First-principles data

Cu(111) with adsorbed cyclo-CH$_2$CH$_2$CHCHCH by r2SCAN+rVV10//rev-vdW-DF2 (remark: the same calculation in rev-vdW-DF2 missed its lab check) => E$_{form}$ using CH$_4$ gas and H$_2$ gas as references 5.44 eV
reactant complex of the gas-phase protolysis Rh(acac)(cod) + HCl → Rh(cod)Cl + Hacac, singlet; Hacac: acetylacetone (enol), acac: acetylacetonate, cod: 1,5-cyclooctadiene by ωB97M-V//ωB97X-D3(BJ) (remark: not checked against measurements) => enthalpy relative to the separated reactants at 298 K -30.0 kJ/mol